compound & case & functional & result \\
\hline
product complex of the gas-phase protolysis Ni(CH2CHCH2)Cp + HI → Ni(CH2CHCH2)I + CpH & total electron spin 0 & ωB97X-D3(BJ) & Ni-C distance (bond that the reaction breaks) 2.17 Å; Ni-C Mayer bond order (bond that the reaction breaks) 0.82; H-I distance (bond that the reaction breaks) 5.24 Å; H-I Mayer bond order (bond that the reaction breaks) 0.00; Ni-I distance (bond that the reaction forms) 2.48 Å; Ni-I Mayer bond order (bond that the reaction forms) 0.84 \\
gaseous Ni(CO)3(PF3) & name: tricarbonyl(trifluorophosphine)nickel & ωB97X-D3(BJ) & Ni-C distance (center to ligand) 1.833 Å; Ni-P distance 2.108 Å; C-Ni-C angle 111 degrees; C-Ni-P angle 108 degrees \\